DFT results

r2SCAN ΔSCF on r2SCAN+rVV10 geometries predicts that a Si atom (in C2H7OSi; bonded to O and 2 C, and to O of the surface) of the adsorbed product of the step O-SiMe2(NMe2)* + H2O → O-SiMe2(OH)* + HNMe2 (earlier: SiMe2(NMe2)2 binds at O-H and loses NMe2 as HNMe2) on hydroxylated (0001) surface of α-Al2O3 with a bridging OH density of 15.3 nm⁻² (coverage 0.73 per nm²) (remark: not checked against measurements; the product may have lower forms) has a silicon 2p3/2 binding energy minus that of silicon bonded to 2 nitrogen and 2 carbon atoms in gaseous SiMe2(NMe2)2 of -0.50 eV, an initial-state part of the Si 2p3/2 shift (relative to Si bonded to 2 N and 2 C in gaseous SiMe2(NMe2)2) of 0.05 eV and a final-state (screening) part of the Si 2p3/2 shift (relative to Si bonded to 2 N and 2 C in gaseous SiMe2(NMe2)2) of -0.55 eV.

optB88-vdW//r2SCAN+rVV10 predicts that MoO2Cl2 adsorbed on a full inhibitor layer of benzotriazole (bound by benzotriazole → C6H5N3*; 2.0 per nm²), less one molecule per cell, on clean (110) surface of molybdenum (1.54 nm² cell) (remark: not checked against measurements) has a molecular E_ads, negative for exothermic adsorption of -4.47 eV.

rev-vdW-DF2 gives a supported Ir_6 cluster on bare α-MoO3(010) (lowest form found, unreacted with the surface) (remark: the same calculation in r2SCAN+rVV10 missed its lab check; rests on an intact structure that is metastable against reacting with the surface) a binding energy relative to separate adsorbed clusters of 4 and 2 atoms (positive if bound) of 1.79 eV.

DD-PBE0 predicts that N on O's site in amorphous In-Ga-Zn oxide (In:Ga:Zn = 1:2:1) (at an O site originally bonded to Ga at 1.82 Å, Ga at 1.87 Å, In at 2.08 Å, Fermi level at the conduction band minimum, against ½N2 and ½O2) (remark: a learned potential made the glass; not checked against measurements, and a related check on crystals missed; one site in one model) has a defect formation energy E^f[X^q] for q = +1 of 6.78 eV and a defect formation energy E^f[X^q] for q = -1 of 3.57 eV.

transition-state theory on PBE0-D3(BJ) on r2SCAN+rVV10 geometries gives one CO2 molecule in a-Si:H with C_H = 10 at.% (simulation cell: H12Si108) (remark: not checked against measurements; a learned potential made the glass; for the intact gas, which may also react with the glass; may be too low, as a cell with no path isn't counted; uncertain by an order of magnitude or more; a real film may be far more permeable) a log10 of the permeability in mol/(m s Pa) (dilute gas, 25 °C, median from one cell) of -39.5, a log10 of the permeability in mol/(m s Pa) (dilute gas, 200 °C, median from one cell) of -30.8 and a log10 of the permeability in mol/(m s Pa) (dilute gas, 400 °C, median from one cell) of -26.3.

CCSD(T)//ωB97X-D3(BJ) predicts that the gas-phase ion-pair formation e⁻ + SiHMe(OEt) → SiH(OEt)⁺ + CH3⁻ + e⁻ (remark: not checked against measurements) has a thermochemical threshold E_th(0 K) of 10.49 eV.

HSE06 on r2SCAN geometries predicts that an O atom (bonded to 1 In and 3 Zn; 3.28 Å from the defect) (the lower in coupling of 2 such) at an O vacancy holding one H (charge -1; as H on metal; the missing O was bonded to 4 Zn; nearest metals Zn at 1.3 Å, Zn at 1.7 Å, Zn at 1.7 Å, Zn at 2.8 Å and In at 3.3 Å) in amorphous InZnO_x (In/Zn = 1/3) (remark: such values missed their lab check; a learned potential made the glass; it may ionize in a larger cell; metals trap two of the electrons, and in HSE06 such forms are almost never as stable as charge +1; includes a lasting rearrangement of the glass) has a C_Q(¹⁷O) of -3.12 MHz.

rev-vdW-DF2 on r2SCAN+rVV10 geometries predicts that one H2O molecule in amorphous organosilicate dielectric (SiCOH) averaging 0.67 methyl groups per silicon atom (simulated as Si27C18O45H54) (remark: not checked against measurements; the glass is a bond-switching model) has an E_sol (most stable site, vs. free gas, < 0 if bound, median of 5 cells) of -0.44 eV.